Simulation summary

Crystal	Case	Theory	Remark	¹⁷O quadrupole coupling constant (C_Q) [MHz]
amorphous indium-zinc oxide (5:1 In:Zn)	O atom (bonded to 4 In at 2.06 to 2.46 Å), defect-free, quenched sample 5	LAK on r2SCAN geometries	such values missed their lab check; a learned potential made the glass	-3.08
amorphous gallium-zinc oxide (5:1 Ga:Zn)	O atom (bonded to 3 Ga; 3.02 Å from the defect) at interstitial H (charge -1; as H on metal; nearest metals Ga at 1.6 Å, Ga at 2.6 Å, Ga at 2.7 Å, Ga at 2.8 Å and Zn at 2.9 Å)	LAK on r2SCAN geometries	such values missed their lab check; a learned potential made the glass; usually not the lowest form at this charge	5.17